Simulation summary

[mTASK] Be2SrP2 in I4/mmm, No. 139, (101) facet, slab thickness = 10.5 Å: ionization potential = 4.86 eV
[r²SCAN] Ta2RuNiSi2 in R3m, (11-20) surface, 4.1 Å film: ionization potential = 4.34 eV
[r²SCAN] Ga2InAs2Sb in Cm, No. 8, (010) facet, slab thickness = 8.4 Å: ionization potential = 5.07 eV
[vdW-DF3-opt1] La3NPSb in P21/m, No. 11, (110) facet, slab thickness = 11.5 Å: ionization potential = 3.68 eV
[HSE06@PBE] stishovite (SiO2) in P42/mnm, (100) surface, 6.3 Å film: ionization potential = 10.08 eV [experiment: SiO2 (amorphous): ionisation energy = 9.4 eV]
[HSE] In4GaP4As in I-4m2, (100) surface, 4.1 Å film: ionization potential = 5.58 eV
[HSE] MgZn3Te4, (11-20) film, about 11 Å thick, with O for the outermost Te: ionization potential = 5.71 eV
[r2SCAN+D3(BJ)-ATM] In2Te5 in C2/m, No. 12, 2D sheet, 3-layer slab: ionization potential = 5.11 eV